First-principles data

## Ru in P63/mmc, in biaxial tension in (11-20), equal strains in the plane, free along its normal
DFT-PBEsol results
remark: not checked against measurements; in r2SCAN an instability sets in before the peak
theoretical biaxial strength at the first true-stress peak: 49.6 GPa
biaxial engineering strain at peak stress: 14 %

## ZnO in P63mc, wurtzite structure, in biaxial tension in (11-20), equal strains in the plane, free along its normal
HSE06 on r2SCAN geometries results
remark: not checked against measurements
theoretical biaxial strength estimated at the peak-stress strain from r2SCAN: 23.8 GPa

## NbAl3 in I4/mmm, D022 structure, in biaxial tension in (100), equal strains in the plane, free along its normal
DFT-r2SCAN results
remark: not checked against measurements; in r2SCAN an instability sets in before the peak
theoretical biaxial strength at the first true-stress peak: 17.8 GPa
biaxial engineering strain at peak stress: 11 %
ideal strength normalized by the biaxial modulus: 0.062

## TaAl3 in I4/mmm, D022 structure, in biaxial tension in (110), equal strains in the plane, free along its normal
RPBE results
remark: not checked against measurements; in r2SCAN an instability sets in before the peak
theoretical biaxial strength at the first true-stress peak: 22.5 GPa
biaxial engineering strain at peak stress: 18 %